First-principles data

- W(110)/amorphous Al$_{2}$O$_{3}$/W(110) structure with its oxygen content raised by 6.2 atoms per nm²: hybrid DFT (HSE06) (remark: one small model of the interface) number of Bader electrons gained by the electrode per interface area -7.72 per nm²
- bare Mo(110), reaction Ru(C6H6)(chd) → Ru(C6H6)* + chd* (Ru(C6H6)(chd) = (benzene)(1,3-cyclohexadiene)ruthenium), 1.12 nm² cell: RPBE//r2SCAN+rVV10 (remark: not checked against measurements) reaction energy (from the separated reactants to the adsorbed products) -2.17 eV
- Si (Fd-3m) doped with 1.56 at.% substitutional Ge (7.7×10²⁰ cm⁻³), neutral dopants arranged periodically, fixed undoped r2SCAN cell, without spin-orbit interaction: TASK on r2SCAN geometries (remark: not checked against measurements) dopant scattering potential for electrons (rms matrix element times cell volume, between states 0.58 Å⁻¹ apart and 0.04 eV from the band edge) 16 eV Å³
- clean a-InGaZnO$_{4}$ slab, Cl atom (bonded to O and Zn of the surface) of reacted Cl2 (split into Cl (on Zn) and Cl (on O and Zn)), adsorbed at a surface density of 0.86 × 10¹⁴ per cm²: PBEsol ΔSCF on r2SCAN+rVV10 geometries (remark: its lab check passed, but had no case like this; one small patch, and a learned potential made the glass; other products may be lower; less sure, as electrons probably drifted into a level that the hole pulls down) core-level Cl 2p3/2 binding energy (from the vacuum level of the adsorbate-free surface, calibrated to one measured line) 206.83 eV
- bare W(110) slab, reaction [C4H10O3P]* + MoOCl4 → Cl* + [C4H10O3P]MoOCl3* at a full inhibitor layer of butylphosphonic acid (bound by BuPO3H2 → PC4H10O3* + ½ H2; 5.4 per nm²), less one molecule per cell,, 1.48 nm² supercell: optB88-vdW//r2SCAN+rVV10 (remark: not checked against measurements; from a constrained structure, not a true saddle; the adsorbed precursor is ionized, so this holds only at about one per cell; the reference layer relaxed to a lower form) activation barrier (from the adsorbed state) 1.29 eV
- OH-terminated α-cristobalite SiO$_{2}$(101) bearing 4.9 single Si–OH groups per square nanometer, surface O atom (bonded to Si, and to B of the adsorbate; 0.3 Å below the adsorbate-free surface's top heavy atom) beside the adsorbed product of the step B-O-H* + Hf(NMe2)4 → B-O-Hf(NMe2)3* + HNMe2 (earlier: BCl3 binds at O-H and loses Cl as HCl, then H2O replaces the grafted group's Cl with OH, releasing HCl (twice)), adsorbed at a surface density of 0.61 × 10¹⁴ per cm²: r2SCAN+rVV10 (remark: the product may have lower forms) bond length O-Si 1.62 Å, bond length O-B (to the adsorbate) 1.37 Å
- wurtzite-structure AlN containing 25 at.% magnesium and 12.5 at.% tantalum relative to total cations, (0001) film, 0% epitaxial strain, one Al$_{30}$Mg$_{12}$Ta$_{6}$N$_{48}$ SQS supercell: r2SCAN+rVV10 mean Bader charge of Al 2.49 e, mean Bader charge of Ta 2.51 e, mean Bader charge of Mg 1.70 e, mean Bader charge of N -2.30 e
- gas-phase dissociative electron attachment e⁻ + HfF(NMe2)2 → Hf(NMe2)2⁻ + F: PBE0-D3(BJ)//ωB97X-D3(BJ) (remark: not checked against measurements) thermochemical threshold energy at 0 K 6.66 eV
- LuPt$_{2}$Si$_{2}$ in I4/mmm, r2SCAN-optimized geometry: r2SCAN + SOC + Boltzmann transport with a constant relaxation time (remark: the same calculation in r2SCAN missed its lab check on Hall coefficients for a constant mean free path; a component's sign depends on the scattering that is assumed) ordinary weak-field Hall coefficient at 295 K (negative if electron-like) (field along a) 1.97 ×10⁻¹⁰ m³/C, ordinary weak-field Hall coefficient at 295 K (negative if electron-like) (field along c) -0.698 ×10⁻¹⁰ m³/C, ordinary weak-field Hall coefficient at 295 K (negative if electron-like) (averaged over directions) 1.08 ×10⁻¹⁰ m³/C
- substrate-free Hf$_{0.5}$Zr$_{0.5}$O$_{2}$ film with a thickness of 6 cation layers, cut parallel to the (100) plane of the polar Pca21 crystal, polarization along c, alternating Hf/Zr cation planes, 26 Å² surface cell with 1 O added per face in a peroxo configuration: one-shot HSE06 on r2SCAN+rVV10 orbitals and geometries (remark: not checked against measurements; the k-mesh can miss a band edge) ionisation energy (polarization's positive face) 8.02 eV, ionisation energy (polarization's negative face) 8.20 eV, electron affinity (polarization's positive face) 2.65 eV, electron affinity (polarization's negative face) 2.83 eV, calculated band gap (counting any surface states) 5.37 eV
- zinc-blende GaAs in F-43m, As on Ga's site next to interstitial H, charge +1, atom: As with 4 As at 2.48 to 3.05 Å, part of the defect: r2SCAN ΔSCF (remark: such values missed their lab check; one k-point can split like atoms by about 0.3 eV) core-level As 3d binding-energy shift (relative to the perfect crystal) 1.33 eV, initial-state part of the As 3d shift (relative to the perfect crystal) 1.42 eV, final-state (screening) part of the As 3d shift (relative to the perfect crystal) -0.09 eV
- (111)-oriented SrTiO$_{3}$/SrZrO$_{3}$ perovskite superlattice, P21/c structure, 1/3 cation layers per period, no external stress, a ≤ b ≤ c in pseudocubic notation: r2SCAN+rVV10 (remark: not checked against measurements) lattice constant a 4.044 Å, lattice constant b 4.055 Å, lattice constant c 4.055 Å, volume per formula unit 66.50 Å³, mean bond angle at the anions that join octahedra 158.9 degrees, largest deviation of a cell angle from 90° 0.1 degrees
- substrate-free HfO$_{2}$ film with a thickness of 8 cation layers, cut parallel to the (110) plane of the polar Pca21 crystal, polarization along c, H$_{2}$O adsorbed on both sides, 5 per side per 36 Å² surface cell: r2SCAN on r2SCAN+rVV10 geometries (remark: not checked against measurements) energy relative to the bulk monoclinic (P21/c) phase and free H2O at 0 K -195.0 meV per cation, energy of the crystal that it was cut from relative to the bulk monoclinic (P21/c) phase 61.7 meV per cation
- gaseous TiCl2(NEtMe), name: dichloro(ethylmethylamido)titanium: ωB97M-V//ωB97X-D3(BJ) Ti 3d share of the extra electron's orbital in the relaxed anion 91 %, share of the extra electron's orbital in the relaxed anion that lies outside the free atoms' occupied shells 4 %, root-mean-square radius of the extra electron's orbital in the relaxed anion 1.2 Å
- 2H-WSe$_{2}$, Na on the W site ($\mathrm{Na_{W}}$): DD-RSH-CAM transition level above valence band (0/-1) 0.50 eV, transition level below conduction band (0/-1) 1.01 eV, transition level above valence band (-1/-2) 0.92 eV, transition level below conduction band (-1/-2) 0.59 eV
- 4H-SiC, F interstitial adjacent to a Si antisite on the C site ($\mathrm{F_{i}}$–$\mathrm{Si_{C}}$), 4H polytype, charge +1, Cs symmetry, local vibrational mode: the highest of 2, in a phonon gap: DFT (r2SCAN) share of the mode's kinetic energy (on the defect's Si) 0.22, share of the mode's kinetic energy (on a nearby C, the higher in share of 2 such) 0.17, share of the mode's kinetic energy (on a nearby C, the lower in share of 2 such) 0.16, share of the mode's kinetic energy (on a Si 2.11 Å from the defect's Si, the higher in share of 2 such) 0.10, share of the mode's kinetic energy (on a Si 2.11 Å from the defect's Si, the lower in share of 2 such) 0.08, angle of the motion from the c axis (for the defect's Si) 90 degrees
- a-Si:H with C_H = 10 at.% (simulation cell: H$_{12}$Si$_{108}$), reaction Si-Si + H2 → Si-H + H-Si of one molecule with one Si-Si bond, single site chosen for low TS energy: bond length 2.37 Å, attacked Si bound to 4 Si, leaving Si bound to 4 Si at 84°, 121° and 131° to the reacting bond: r2SCAN on r2SCAN+rVV10 geometries (remark: barely checked against measurements; a learned potential made the glass; other bonds change too; probably about 0.2 eV too low, to judge by coupled cluster on molecules; the highest of 2 saddles; a higher saddle may lie on the way) activation barrier (from the molecule's lowest state beside the bond) 0.83 eV
- octahedral-to-trigonal-bipyramidal coordination change from singlet [ZnBr(H$_{2}$O)$_{5}$]⁺ to singlet [ZnBr(H$_{2}$O)$_{4}$]⁺ in water, liquid water as the balancing species: ωB97M-V/SMD//B3LYP-D4 with 12 explicit outer waters and a learned potential's vibrations (remark: not checked against measurements; unsure by about 10 kJ/mol) standard Gibbs energy change at 25 °C 1.0 kJ/mol
- interstitial H in amorphous Ga2O3, 180-atom sample no. 6, Fermi level at the conduction band minimum, against ½H2: HISS (remark: a learned potential made the glass; the activation energy is too high, to judge by measurements; the highest saddle's energy is only estimated) lowest formation energy plus long-range migration barrier (charge +1) 1.49 eV
- H-capped Si(111) surface, one H per top-layer Si atom, reaction Si-H* + SiMe3(NMe2) → Si-SiMe3* + HNMe2 (ligand exchange on a hydrogen-ended surface), 1.15 nm² surface cell: rev-vdW-DF2//r2SCAN+rVV10 (remark: not checked against measurements) activation barrier (from the adsorbed state) 1.41 eV, transition-state energy (relative to the separated reactants) 1.00 eV, reverse barrier (from the adsorbed products) 1.22 eV, overall barrier (largest rise from any state to a later one, desorption included) 1.41 eV
- isolated neutral Zr–Bi atom pair, minimum-energy electronic state among those found: scalar-relativistic r2SCAN energy of the next electron configuration found above the lowest (2.2 Å apart) 0.19 eV, energy of the next electron configuration found above the lowest (2.4 Å apart) 0.13 eV
- Pt2CuIn in P4/mmm, averaged over orientations, single crystal with fully diffuse surfaces: r2SCAN + SOC + a Boltzmann size-effect model (remark: not checked against measurements; its bulk resistivity comes from a calculation that missed its lab check) square-wire resistivity at 295 K (5 nm wide) 42.0 μΩ cm, square-wire resistivity at 295 K (10 nm wide) 25.5 μΩ cm, square-wire resistivity at 295 K (20 nm wide) 17.0 μΩ cm, square-wire resistivity at 295 K (50 nm wide) 11.8 μΩ cm
- hydrogenated amorphous silicon carbonitride (SiCN:H) with 21% H (modelled as Si46N32C26H28), reaction Si-H + H2O → Si-OH + H2 of one molecule with one Si-H bond, at one 1.48 Å bond picked as typical, with the attacked Si bonded to 1 H, 1 N and 2 C, and the leaving H to 1 Si, at the transition state: r2SCAN+rVV10 (remark: the glass is a bond-switching model) imaginary wavenumber with the rest of the glass held still 1166 cm-1, distance from the attacked Si to the leaving H 1.71 Å, distance from the attacked Si to the molecule's O 1.84 Å, distance from the molecule's O to the transferred H 1.33 Å, distance from the leaving H to the transferred H 0.97 Å
- the gas-phase dissociation BMe2(OSiMe3) → BMe2 + OSiMe3: PBE0-D3(BJ)//ωB97X-D3(BJ) (remark: not checked against measurements) bond dissociation energy at 0 K 6.20 eV